| Crystal | Symmetry | Case | Method | Remark | Result |
|---|---|---|---|---|---|
| HfZrO4 | Pc | vacancy of O next to interstitial H, polar orthorhombic phase, Hf and Zr in alternate (001) planes, charge -2, spin 1/2, on the O site with 1 Hf and 2 Zr at a mean 2.11 Å, about C1 symmetry, nucleus: Zr with 1 H at 2.10 Å and 6 O at 2.10 to 2.75 Å, 3.17 Å from the atom with the most spin | HSE06 | hardly checked against measurements for such a metal; much of the isotropic part may be the PAW potential's error; the isotropic part is numerically unsure by about 3 MHz; the orbital term is left out, and may be large; the isotropic part lacks core polarization | principal ⁹¹Zr hyperfine value (smallest in size) -34.5 MHz; principal ⁹¹Zr hyperfine value (middle in size) -37.0 MHz; principal ⁹¹Zr hyperfine value (largest in size) -63.1 MHz |
| N_O defect in a-In-Ga-Zn-O with a cation ratio of In:Ga:Zn = 4:1:1 | - | charge -1, as a nitride ion, with N bonded to In at 2.11 Å, In at 2.13 Å, In at 2.14 Å, In at 2.18 Å | r2SCAN | a learned potential made the glass | highest harmonic wavenumber of the defect's atoms, with the host held 653 cm-1; Bader charge of that N -1.55 e |
| freestanding HfO2 membrane with (101) faces and 6 cation layers, derived from the tetragonal P42/nmc polymorph | - | indexed on a 3.6 × 3.6 × 5.2 Å cell, bare, doped with 1 Nb for Hf and 1 N for O per 45 Å² cell, dopants in the outermost cation layer | one-shot HSE06 on r2SCAN+rVV10 orbitals and geometries | the same calculation in r2SCAN+rVV10 missed its lab check; the doped film is only metastable; the doped film is only metastable with the dopants in the middle | segregation energy from the film's middle (negative if favorable) -0.342 eV per Nb |
| orthorhombic Hf0.5Zr0.5O2 between W(001) electrodes | - | W atom (bonded to 8 W at 2.55 to 3.27 Å and 2 Hf at 2.80 to 3.18 Å; in the electrode's outer plane that the polarization points towards) in a stack | PBEsol ΔSCF on r2SCAN geometries | atoms' shifts narrowly missed their lab check; one small model of the interface | core-level W 4f7/2 binding energy (from the Fermi level, calibrated to one measured line) 30.65 eV; core-level W 4f binding-energy shift (relative to the mean line inside the electrode) -0.39 eV; initial-state part of the W 4f shift (relative to the mean line inside the electrode) -0.25 eV; final-state (screening) part of the W 4f shift (relative to the mean line inside the electrode) -0.14 eV |
| bcc Mo(110) / Si-terminated fluorite CoSi2(111) junction | - | listed from the bottom up, matched at 15:8 surface cells, strained by up to 2.4%, each crystal's close-packed rows turned from the last one's by 5° | r2SCAN | this method missed its lab check; an idealized interface; a layer is distorted or partly rebuilt | work of adhesion (between the lower Mo and the upper CoSi2) 3.63 J/m² |
| bimolecular gas-phase insertion step SiH2 + RhH(CO)4 → Rh(SiH3)(CO)4 | - | - | transition-state theory with Eckart tunneling on ωB97M-V//ωB97X-D3(BJ) | this method missed its lab check on rates; a lower saddle may exist; overstated, as the saddle lies below the reactants; may be far slower at low pressure | log10 of the reaction probability per collision (100 °C, high-pressure limit) 0.0; log10 of the reaction probability per collision (200 °C, high-pressure limit) -0.3; log10 of the reaction probability per collision (300 °C, high-pressure limit) -0.8; log10 of the reaction probability per collision (400 °C, high-pressure limit) -1.2 |
| C5Me5H adsorbed on α-cristobalite SiO2(101) with 4.9 single silanols per nm² | - | coverage 0.61 per nm², intact | r2SCAN+rVV10 | - | shortest nonbonded distance from adsorbate C to surface H 2.01 Å |
| transition state of the gas-phase protolysis Ru(C2H5)Cp(CO)2 + N2H4 → Ru(NH2NH)(C2H5)(CO)2 + CpH | - | singlet path | ωB97X-D3(BJ) | - | H-C distance (forming bond) 1.35 Å; H-C Mayer bond order (forming bond) 0.56 |
| bare amorphous InGaZnO4 | - | surface O atom (bonded to 3 Ga; 2.8 Å below the surface's top heavy atom) | r2SCAN+rVV10 | one small patch, and a learned potential made the glass | shortest bond length O-Ga 1.87 Å; longest bond length O-Ga 1.95 Å |
| O interstitial in an amorphous In-Ga mixed oxide (In:Ga = 1:5 by moles of metal) | - | at a site where it rests at charge 0 as a peroxide ion, with O bonded to Ga at 2.00 Å, Ga at 2.02 Å, and O bonded to Ga at 1.86 Å, In at 2.52 Å | HISS | a learned potential made the glass; not checked against measurements, and a related check on crystals missed; a single hole may be bound too weakly; one site in one model | effective correlation energy U -1.52 eV |
| an O vacancy near the interface of amorphous HfO2 on amorphous InGaZn4O7 | - | 4.3 Å into the amorphous HfO2 from interface 2, at a site bonded to 4 Hf, Fermi level at the VBM of amorphous InGaZn4O7, against O2 molecules | HISS | one site in one model; not converged with the cell's size; a lower structure may be missing; not checked against measurements | formation energy (charge +2) -2.99 eV |
| zinc blende InP | F-43m, cubic | vanadium substituting for In, neutral, 2 unpaired electrons, 1e20 defects/cm³ | HSE06 (partly with r2SCAN force constants) + T-matrix and Boltzmann transport | the same calculation in r2SCAN missed its lab check; leaves out scattering by the defect's spin or reorientation | reduction of the lattice thermal conductivity at 300 K 48 %; added thermal resistivity at 300 K 13 m K/kW |